Simulation summary

| compound | symmetry | case | theory | remark | result |
|---|---|---|---|---|---|
| gas-phase reaction SiF3(NHMe) → SiF3 + NHMe | - | - | PBE0-D3(BJ) | not checked against measurements | bond dissociation enthalpy at 298 K 446.9 kJ/mol; reaction entropy at 298 K and 1 bar 167 J/(mol K) |
| bare anatase TiO2(101) slab | - | ordered monolayer of the amine C18H39N (R-NH2 → RNH2*, R = octadecyl), 3.45 × 10¹⁴ molecules/cm², 2 per cell | r2SCAN+rVV10 on rev-vdW-DF2 geometries | this kind of calculation missed its lab check; such changes were mostly too negative | change in work function on coating (the step in the vacuum level, with no band bending) -2.21 eV |
| bare Cu(111) | - | reaction C2H3O2* + H2O → AcOH + OH* at a full inhibitor layer of acetic acid (bound by AcOH → C2H3O2* + ½ H2; 6.7 per nm²), 1.48 nm² cell, gas at 10 Pa | transition-state theory on r2SCAN+rVV10 | this method missed its lab check on layers' densities and losses; includes a rearrangement of the surface; other bonds change too | log10 of the net rate per site in s⁻¹, ignoring competing reactions (150 °C) -1.4; log10 of the net rate per site in s⁻¹, ignoring competing reactions (250 °C) -0.1; log10 of the net rate per site in s⁻¹, ignoring competing reactions (350 °C) 0.3; log10 of the net rate per site in s⁻¹, ignoring competing reactions (450 °C) 0.4 |
| W at the [1-100](11-24) STGB in hcp Ru (tilt axis [1-100], boundary plane (11-24)) | - | replacing Ru at the most open boundary site, coverage of one solute atom per 0.65 nm² | r²SCAN | this method missed its lab check | segregation energy from a substitutional site in bulk Ru (negative if bound) -0.03 eV |
| β phase of the clean GaAs(001)-c(4×4) surface | - | neutral Zn atom on Ga's site, cell cross-section 1.28 nm² parallel to the surface | r2SCAN+rVV10 | - | mean length of the Zn atom's bonds to the host (in the third atomic layer) 2.46 Å; mean length of the Zn atom's bonds to the host (in the fifth atomic layer) 2.44 Å; mean length of the Zn atom's bonds to the host (in the seventh atomic layer) 2.44 Å; mean length of the Zn atom's bonds to the host (in the ninth atomic layer) 2.42 Å |
| oxidation of the Si–Si bond in the silicon cluster model SiF3–Si(SiH3)3 by aqueous peracetic acid | - | with 3 extra water molecules treated explicitly, 1 mol L⁻¹ etchant, oxidation via a multistep mechanism | ωB97M-V/SMD//B3LYP-D4 | this method missed its lab check | gas-phase electronic part of the Gibbs energy barrier at 25 °C 0.3 kJ/mol; continuum solvation part of the Gibbs energy barrier at 25 °C -15.9 kJ/mol; zero-point part of the Gibbs energy barrier at 25 °C 4.1 kJ/mol; thermal enthalpy part of the Gibbs energy barrier at 25 °C -1.5 kJ/mol; entropic (-TΔS) part of the Gibbs energy barrier at 25 °C 60.4 kJ/mol |
| amorphous In-Zn mixed oxide with a molar In-to-Zn ratio of 1:1 | - | In atom (bonded to 5 O; 2.16 Å from the defect) at an O vacancy (charge 0; the missing O was bonded to 4 In; nearest metals In at 1.7 Å, In at 2.2 Å, In at 2.3 Å, In at 2.6 Å and Zn at 3.1 Å) | r²SCAN | such values missed their lab check, which had only other elements; a learned potential made the glass; includes a lasting rearrangement of the glass; the sign means little, as η is near 1 | quadrupole coupling C_Q of ¹¹⁵In -120 MHz; field-gradient asymmetry η 0.94 |
| Si(100)-(2×1):H with one H per dimer atom | - | reaction Si-H* + BCl3 → Si-Cl* + BHCl2, supercell area 1.18 nm², p_gas = 10 Pa | transition-state theory on HSE06-D3(BJ)//r2SCAN+rVV10 | r2SCAN+rVV10 missed its lab check on sticking probabilities | log10 of the net rate per site in s⁻¹, ignoring competing reactions (150 °C) -3.1; log10 of the net rate per site in s⁻¹, ignoring competing reactions (250 °C) -2.4; log10 of the net rate per site in s⁻¹, ignoring competing reactions (350 °C) -2.0; log10 of the net rate per site in s⁻¹, ignoring competing reactions (450 °C) -1.6 |
| C2H4 precursor or reactant on a dried a-SiO2 film surface with strained, exposed Si and 1.4 free OH/nm² | - | non-dissociative adsorption, θ = 0.69 nm⁻² | ωB97M-V//r2SCAN+rVV10 | the same calculation in r2SCAN+rVV10 missed its lab check; one small patch, and a learned potential made the glass; the surface is metastable, as it has a lower form; at best metastable, as a reacted form is lower in r2SCAN+rVV10 | adsorption energy (negative if bound) -0.43 eV |
| oxygen vacancy in amorphous In–Ga–Zn–O (In:Ga:Zn = 2:1:3) | - | average for O sites with 1 In, 2 Ga and 1 Zn nearest neighbors | r²SCAN | a learned potential made the glass; not checked against measurements | energy relative to the average O site (charge +2) -0.02 eV |
| polar o-phase (Pca21) HfO2 (100) film with 6 layers of metal ions and vacuum on both sides | - | 1 × 2 surface unit cell, both faces bare, polar direction [001] | one-shot HSE06 on r2SCAN+rVV10 orbitals and geometries | not checked against measurements | surface energy (mean of both faces) 1.53 J/m2; energy relative to the bulk monoclinic (P21/c) phase 474.6 meV per cation; energy of the crystal that it was cut from relative to the bulk monoclinic (P21/c) phase 71.9 meV per cation |
| a-InGaZnO4 | - | Zn atom (bonded to 5 O; to 4 O without the defect; 3.96 Å from the defect) at interstitial H (charge -1; as H on metal; nearest metals Zn at 1.8 Å, Ga at 1.8 Å, In at 2.1 Å, In at 2.7 Å and Zn at 3.1 Å) | r²SCAN | such values missed their lab check; a learned potential made the glass; usually not the lowest form at this charge; the sign means little, as η is near 1 | quadrupole coupling C_Q of ⁶⁷Zn 15.9 MHz; field-gradient asymmetry η 0.93 |
| the reaction SiHBr2* → SiHBr* + Br* on Si-terminated Mo3Si(110) | - | - | optB88-vdW//rev-vdW-DF2 | the same calculation in rev-vdW-DF2 missed its lab check | activation barrier from the adsorbed reactant 0.23 eV |
| the reaction RhCp(CO)2* + H* → Rh(CO)2* + CpH* on Si-terminated MnP-type RhSi(011) (axes b < a < c) | - | - | rev-vdW-DF2 | this method puts whole depositions too far uphill | reaction energy (each species adsorbed separately) -1.43 eV |
| RhCl(CO)2 adsorbed on Rh(111) with an H precoverage of 11.9 nm⁻² | - | 1.01 nm² of surface per periodic cell | r2SCAN+rVV10//rev-vdW-DF2 | the same calculation in rev-vdW-DF2 missed its lab check on clean surfaces; the slab's lower magnetic state isn't used | adsorption energy (negative if bound) -3.19 eV; change in adsorption energy from the clean surface (positive if weaker) 0.95 eV |
| Al2Sc | Fd-3m | randomly placed Al atoms on Sc sites, 5.9 per 100 lattice sites, or 18% of the Sc sites, atoms at rest, averaged over directions | r2SCAN + Kubo-Greenwood on PBEsol geometries | not checked against measurements | residual resistivity 64.9 μΩ cm; residual resistivity per defect concentration 11 μΩ cm per % of sites |
| Si–N scission reaction between F⁻ and a water-solvated silicon nitride cluster (SiF3-NHSiH3) | - | 1 further explicit water, etchant at 1 mol/L, associative path | LC-ωPBE-D3(BJ)/SMD//B3LYP-D4 | this method missed its lab check; the change with temperature is unreliable; another path, with a much lower barrier, may be taken instead; with so few waters the separated reactants lie too high, so the etchant seems too reactive; ωB97M-V's Si-N barriers are far below those from measured etch rates | log10 of the Eyring rate per bond in s⁻¹ (80 °C, 1 mol/L of etchant) 2.6 |
| gas-phase dissociative electron attachment e⁻ + NbO(OMe)3 → Nb(OMe)3⁻ + O | - | - | r2SCAN-D4//ωB97X-D3(BJ) | not checked against measurements | thermochemical threshold energy at 0 K 7.81 eV |
| Ge | No. 227 | tensile axis ∥ [110], all other σij = 0 | r²SCAN | - | strain energy (at 30% tensile strain) 401.7 meV/atom |
| amorphous In2O3 | - | O atom (of a hydroxyl; neighbours In at 2.23 Å (which has 6 O), In at 2.32 Å (6 O), In at 2.33 Å (6 O); H at 0.970 Å; 0.97 Å from the defect) at interstitial H (charge +1; as a hydroxyl; nearest metals In at 2.5 Å, In at 2.6 Å, In at 2.7 Å, In at 2.8 Å and In at 3.0 Å) | HSE06 on r2SCAN geometries | such values missed their lab check; a learned potential made the glass | quadrupole coupling C_Q of ¹⁷O -5.93 MHz; field-gradient asymmetry η 0.32 |
| tantalum nitride (TaN) | No. 187 | Ag diffusion via vacancies, substituting for N, as a complex with a vacant N site | RPBE on r2SCAN geometries | the same calculation in r2SCAN missed its lab check; may not be converged with the cell's size; an upper bound | activation energy of diffusion at a fixed vacancy concentration 2.48 eV |
| pristine W(110) | - | ordered monolayer of the amine C12H27N (R-NH2 → RNH2*, R = dodecyl), 3.54 × 10¹⁴ molecules/cm², 1 per cell | r2SCAN+rVV10 on rev-vdW-DF2 geometries | this kind of calculation missed its lab check; such changes were mostly too negative | change in work function on coating -2.74 eV |
| calcium fluoride (CaF2) | No. 225 | cubic fluorite phase, [111] tensile loading, zero lateral and shear stresses | r²SCAN | past the first instability in r2SCAN | transverse strain (perpendicular to the load and to [1-10], at 12.5% tensile strain) -3.4 %; transverse strain (perpendicular to the load and to [1-10], at 15% tensile strain) -3.9 %; transverse strain (perpendicular to the load and to [1-10], at 17.5% tensile strain) -4.3 %; transverse strain (perpendicular to the load and to [1-10], at 20% tensile strain) -4.7 % |
| 7 at.% F-doped silica glass (SiOF) modeled as Si36F8O68 | - | one NH3 molecule, at the bottleneck of one simulation cell, within a ring of 8 Si and 8 O, centered 2.28 Å from the nearest atom of the unperturbed glass, shortest contact H···O 2.07 Å | transition-state theory on r2SCAN+rVV10 | not checked against measurements; the glass is a bond-switching model; uncertain by an order of magnitude or more; a real film may be far more permeable | log10 of the permeability in mol/(m s Pa) (that cell's, dilute gas, 200 °C) -17.1; log10 of the permeability in mol/(m s Pa) (that cell's, dilute gas, 400 °C) -16.4; log10 of the permeability in mol/(m s Pa) (that cell's, dilute gas, 900 °C) -15.6 |
| gas-phase reaction AlCl2(OiPr) → AlCl2(OH) + propene | - | - | CCSD(T)//PBE0-D3(BJ) | not checked against measurements | reaction enthalpy at 298 K 54.4 kJ/mol |
| dissociative electron attachment to gas-phase TaHF yielding F⁻ and TaH | - | - | ωB97M-V//ωB97X-D3(BJ) | not checked against measurements; includes a large, rough spin-orbit shift; a ground state's spin is unsure | thermochemical threshold energy at 0 K 2.93 eV |
| BH(ads) on Mo(110) | - | 1.12 nm² of surface per periodic cell | r2SCAN+rVV10//rev-vdW-DF2 | lies above a mixture of thinner and denser layers in rev-vdW-DF2 | mean formation energy per adsorbate (2.7 per nm², against BH3(g) and H2(g)) -2.03 eV; mean formation energy per adsorbate (15.2 per nm², against BH3(g) and H2(g)) -1.89 eV |
| an N vacancy in a stack of amorphous Al2O3 between TaN(001) electrodes with 4.8 more O per nm² | - | 4.4 Å inside the electrode from interface 1, at a site bonded to 6 Ta, 8.0×10¹³ per cm² | LAK | one site in one model; only its sign was checked against measurements | shift of the electron barrier (positive if the effective work function rises) 0.12 eV |
| gaseous AlF3 | - | name: aluminium trifluoride | binary-encounter-Bethe (BEB) theory on Hartree-Fock orbitals with an ωB97M-V threshold | not checked against measurements; its ionization threshold is unsure | electron-impact ionization rate coefficient (Maxwellian electrons, kT = 2 eV) 6.2e-18 m³/s; electron-impact ionization rate coefficient (Maxwellian electrons, kT = 3 eV) 1.4e-16 m³/s; electron-impact ionization rate coefficient (Maxwellian electrons, kT = 5 eV) 1.9e-15 m³/s; electron-impact ionization rate coefficient (Maxwellian electrons, kT = 10 eV) 1.8e-14 m³/s |
| Ti | No. 194 | tensile axis ∥ [2-1-10], all other σij = 0 | RPBE | not checked against measurements; in r2SCAN the structure is unstable, or nearly so, even before it's strained; sensitive to the electronic smearing; earlier instabilities weren't tested | engineering tensile strain at the peak stress 6.2 % |
| the gas-phase reaction Pt(acac)2 + H2 → PtH(acac) + Hacac | - | acac: acetylacetonato | transition-state theory on ωB97M(2)//PBE0-D3(BJ) | not checked against measurements; the saddle lies below the separated products; oxidative addition wasn't searched | log10 of the rate per molecule in s⁻¹ under 100 Pa of the co-reactant (200 °C) -9.8; log10 of the rate per molecule in s⁻¹ under 100 Pa of the co-reactant (300 °C) -7.1; log10 of the rate per molecule in s⁻¹ under 100 Pa of the co-reactant (400 °C) -5.2 |
| diffusion of the Si self-interstitial along the coincidence interface of Si-terminated CoSi2(111) with Ti(0001) | - | surface cell ratio 7:12, misorientation 10.9°, Ti strain ε1 = -2.2%, ε2 = -2.2% | RPBE | the same calculation in r2SCAN missed its lab check; an idealized interface; may depend on the cell's width; metastable, as the host can rebuild around the defect; the defect probably lies lower away from the interface; not relaxed in its magnetic state; the defect's lowest form includes an antisite, and might come apart; the interface was relaxed in a higher electronic state | migration barrier in the easiest direction minus the bulk's -1.35 eV; migration barrier in the easiest direction minus the bulk's, plus the segregation energy -2.71 eV |